Cu₃Al (#59), unsupported nanowire of diameter 0.94 nm with its axis along [100], made, with the a axis shorter than b, 24 atoms per repeat, as Al6Cu18 / DFT (r2SCAN) / mean change in bond length on relaxing from the ideal cut -1.2 % / largest distance between nuclei across the wire 7.8 Å
HfZrO₄ (#7), tantalum substituting for hafnium, polar orthorhombic phase, Hf and Zr in alternate (001) planes, charge 0, spin 1/2, about C1 symmetry, nucleus: Zr with 7 O at 2.04 to 2.26 Å, 3.92 Å from the atom with the most spin / PBEsol on HSE06 geometries (remark: hardly checked against measurements for such a metal; the isotropic part lacks core polarization) / axial ⁹¹Zr hyperfine coupling b (A∥ = a + 2b) -0.96 MHz
glassy WO₃, one Ar atom / transition-state theory on r2SCAN+rVV10 (remark: not checked against measurements; a learned potential made the glass; its cells are open ones, with large voids; uncertain by an order of magnitude or more; a real film may be far more permeable; in some cells one of the path's saddles is unconfirmed, so the barrier may be too low, or a lower path may be missing, or the top is approximate, as no saddle converged) / log10 of the permeability in mol/(m s Pa) (dilute gas, 200 °C, median over 3 cells) -12.2 / log10 of the permeability in mol/(m s Pa) (dilute gas, 400 °C, median over 3 cells) -12.5
the reaction Al(CH3)2Cl* → Al(CH3)Cl* + CH3* on Al/Ir-terminated IrAl(110) precovered with 15.6 Ir per nm², 1.02 nm² cell / harmonic transition-state theory on RPBE//rev-vdW-DF2 (remark: may be too fast, as any rise to the separated fragments isn't counted; further bonds break past the saddle) / log10 of the reaction probability per collision from the gas (300 °C) 0.0
substitutional N on the O site near the Si₃N₄ surface covered with SiO₂, 0.3 Å into the amorphous Si3N4 from interface 2, at a site bonded to 2 Si / TASK (remark: one site in one model; the glass itself may hold the carrier; the same calculation in HSE06 missed its lab check) / transition level above valence band of amorphous Si3N4 (0/-1) 0.90 eV
α-cristobalite SiO2(101) with 4.9 single silanols per nm², band of the Si-O stretch of OH bonded to Si (mixed with the bend of OH bonded to Si; motion of the slab's own bonds; the lower in wavenumber of 2 such; one mode per cell) at the reacting site before the step O-Hf(C5H5)2Cl* + H2O → O-Hf(C5H5)2(OH)* + HCl (earlier: HfCp2Cl2 binds at O-H and loses Cl as HCl), 1.6 nm² cell / DFT (PBEsol) (remark: such values missed their lab check in r2SCAN+rVV10) / harmonic wavenumber 870 cm-1
F-43m AlP with [Se_P] = 1.5×10²¹ cm⁻³ (6.25% of P sites), periodic array of neutral dopants, at the undoped r2SCAN lattice, no spin-orbit coupling / TASK on r2SCAN geometries (remark: not checked against measurements) / dopant scattering potential for electrons (rms matrix element times cell volume, between states 1.15 Å⁻¹ apart and 0.00 eV from the band edge) 81 eV Å³
P-4m2 GaAlAs₂ with 6.8×10²⁰ Mg atoms/cm³ occupying 6.25% of the Al positions, ordered alloy, periodic array of neutral dopants, at the undoped r2SCAN lattice, no spin-orbit coupling / HSE06 on r2SCAN geometries (remark: this method missed its lab check) / rise of the absorption edge (undoped host with as many holes in rigid bands) 0.254 eV / optical effective mass (undoped host with as many holes in rigid bands) 0.470 m_e / unscreened plasma energy (undoped host with as many holes in rigid bands) 1.42 eV
4H-SiC, magnesium substituting for silicon adjacent to nitrogen substituting for carbon, 4H polytype, charge 0, spin 1/2, on the hexagonal site of C and the quasi-cubic site of Si, about C1 symmetry, nucleus: C with 4 Si at 1.88 to 1.90 Å, 2.88 Å from the atom with the most spin, the lower in isotropic coupling's size of 2 such / hybrid DFT (HSE06) / isotropic ¹³C hyperfine coupling a 12.7 MHz / axial ¹³C hyperfine coupling b (A∥ = a + 2b) 6.59 MHz / net spin on the atom (in its Voronoi cell) 0.059 electrons / net s spin on the atom (in its PAW sphere) 0.003 electrons / net p spin on the atom (in its PAW sphere) 0.035 electrons
a-In-Ga-O (cation ratio In:Ga = 2:1), O atom (bonded to 2 In and 1 Ga; 3.10 Å from the defect) at an O vacancy holding one H (charge +1; as H on metal; the missing O was bonded to 1 In and 2 Ga; nearest metals Ga at 1.8 Å, Ga at 2.0 Å, In at 2.6 Å, In at 3.3 Å and In at 3.3 Å) / DFT (r2SCAN) (remark: not checked against measurements; a learned potential made the glass; without the cell's charged background, about 0.2 eV higher per unit of positive charge; with the core hole its sign may differ) / initial-state O 1s binding-energy shift (relative to its element's mean in the defect-free film) 0.34 eV / initial-state O 1s binding-energy shift (relative to the same atom without the defect) 0.14 eV
t-Hf₀.₂₅Zr₀.₇₅O₂:Y (P42/nmc) with 6.25% Y on the cation sublattice and 1.56% charge-compensating V_O on the O sublattice, stress-free, one quasi-random Zr23Hf7Y2O63 cell / r2SCAN+rVV10 (remark: not checked against measurements) / Hill bulk modulus 196 GPa / Hill shear modulus 74 GPa
InP, cadmium substituting for indium adjacent to a phosphorus vacancy defect, charge +2 / DFT (r2SCAN) / Bader charge of P (mean over 3 atoms 3.1 Å from the defect's centre) -0.81 e / Bader charge of In (mean over 3 atoms 3.9 Å from the defect's centre) 0.76 e / Bader charge of In (mean over 3 atoms 4.3 Å from the defect's centre) 0.83 e / Bader charge of P (mean over 2 atoms 4.5 Å from the defect's centre) -0.80 e / Bader charge of In (mean over 3 atoms 5.1 Å from the defect's centre) 0.82 e / Bader charge of P (mean over 3 atoms 5.5 Å from the defect's centre) -0.81 e
AlN, germanium substituting for aluminum adjacent to zinc substituting for aluminum, charge +1, spin 1/2, about C1 symmetry / r2SCAN on HSE06 geometries / net spin on all the Al atoms 0.00 electrons / net spin on all the Ge atoms 0.00 electrons / net spin on all the N atoms 0.94 electrons / net spin on all the Zn atoms 0.06 electrons
hydroxylated anatase TiO2(001), with 4.7 terminal OH per nm², surface Ti atom (bonded to 5 O, and to Cl of the adsorbate; 1.6 Å below the adsorbate-free surface's top heavy atom) beside intact adsorbed SiH2Cl2, coverage 0.78 per nm² / r2SCAN ΔSCF on r2SCAN+rVV10 geometries (remark: its lab check passed, but had no case like this; the real surface's full reconstruction is left out; partly dissociated, with a bond stretched by over 18%; less sure for a transition metal in a compound) / core-level Ti 2p3/2 binding-energy shift (relative to the substrate's own line) -0.07 eV / initial-state part of the Ti 2p3/2 shift (relative to the substrate's own line) -0.14 eV / final-state (screening) part of the Ti 2p3/2 shift (relative to the substrate's own line) 0.07 eV
interstitial O near the interface of SiO₂ on the polar faces of Al₀.₂₅Ga₀.₇₅N, 0.4 Å into the amorphous SiO2 from interface 2, the N face, (000-1), of Al0.25Ga0.75N against SiO2, bonded to 1 N + 1 Si at charge +1, bonded to 1 Al + 1 Ga + 1 Si at charge -2, Fermi level at the VBM of Al0.25Ga0.75N, against O2 molecules / HISS (remark: one site in one model; not converged with the cell's size; not checked against measurements) / formation energy (charge -2) 6.82 eV
reaction Al(Me-amd)I2* → Al(Me-amd)I* + I* on Al/Cu-terminated θ-CuAl2(101), Me-amd: N,N'-dimethylacetamidinate / r2SCAN+rVV10//rev-vdW-DF2 (remark: this method puts whole depositions too far uphill) / reaction energy (each species adsorbed separately) -0.30 eV
conversion of surface-bound cyclo[CH(O)CH₂CH₂CHCHCH₂CH₂CH] to cyclo[C(O)CH₂CH₂CHCHCH₂CH₂CH] by O adatoms, with OH* as co-product, on Pt(111) / harmonic transition-state theory on RPBE//rev-vdW-DF2 / log10 of the forward rate constant in s⁻¹ (200 °C, per site at unit coverages) -1.2 / log10 of the forward rate constant in s⁻¹ (300 °C, per site at unit coverages) 1.3 / log10 of the forward rate constant in s⁻¹ (400 °C, per site at unit coverages) 3.1 / log10 of the backward rate constant in s⁻¹ (300 °C, per site at unit coverages) -8.3
cubic Y₂O₃, tin substituting for yttrium, charge 0, spin 1/2, on the Y site with 6 O at a mean 2.28 Å, about S6 symmetry, nucleus: Y with 6 O at 2.25 to 2.33 Å, 4.0 Å from the atom with the most spin, mean of 6 alike / hybrid DFT (HSE06) (remark: this charge is never the stable one; the isotropic part lacks core polarization) / principal ⁸⁹Y hyperfine value (smallest in size) -3.08 MHz / principal ⁸⁹Y hyperfine value (middle in size) -3.13 MHz / principal ⁸⁹Y hyperfine value (largest in size) -3.94 MHz
α-Al₂O₃ (#167), chlorine substituting for oxygen adjacent to yttrium substituting for aluminum, charge +2, spin 1/2, about C1 symmetry, nucleus: Cl with 3 Al at 2.15 to 2.25 Å and 1 Y at 2.55 Å, part of the defect, 6.12 Å from the atom with the most spin / hybrid DFT (HSE06) (remark: the sign means little, as η is near 1) / quadrupole coupling eQVzz/h of ³⁵Cl 13.9 MHz / field-gradient asymmetry η 0.98
SiH₂Cl₂* dissociating to SiHCl₂* + H* on Co/Si-terminated CoSi(100) at 2.6 acac/nm², 1.56 nm² cell, acac: acetylacetonate / RPBE//rev-vdW-DF2 (remark: it binds differently on the clean surface; the clean surface's cell may differ in width) / energy of the transition state less that on the clean surface, both relative to the gas 1.67 eV
a-In-Ga-O (cation ratio In:Ga = 1:5), O atom (bonded to 3 Ga; 2.85 Å from the defect) at interstitial H (charge -1; as a hydroxyl; nearest metals Ga at 2.2 Å, Ga at 2.4 Å, In at 2.7 Å, In at 3.0 Å and Ga at 3.2 Å) / HSE06 on r2SCAN geometries (remark: such values missed their lab check; a learned potential made the glass; metals trap two of the electrons, and in HSE06 such forms are almost never as stable as charge +1; includes a lasting rearrangement of the glass) / quadrupole coupling C_Q of ¹⁷O 4.93 MHz
ZrSSe (Se-Zr-S from the top) on ZrS₂ in the AbC BcA stacking, sites lettered from the bottom, anions in capitals, strained to a common lattice / rev-vdW-DF2 with spin-orbit coupling (remark: not checked against measurements) / calculated band gap 0.25 eV
decomposition of adsorbed Co(CH₂CHCH₂)(CO)₃ to adsorbed Co(CO)₃ and adsorbed CH₂CHCH₂ on Co/Si-terminated CoSi₂(110) / harmonic transition-state theory on RPBE//rev-vdW-DF2 (remark: the path may rise further; only an estimate, as no saddle converged; further bonds break past the saddle) / log10 of the backward rate constant in s⁻¹ (300 °C, per site at unit coverages) -4.5 / log10 of the reaction probability per collision from the gas (300 °C) -8.0
an extra Rh atom in amorphous ZrSiO4, charge -1, Fermi level at mid-gap, mean over cells' lowest sites / DD-PBE0 on r2SCAN geometries (remark: not checked against measurements; a learned potential made the glass) / solution energy (against a free Rh atom) -0.55 eV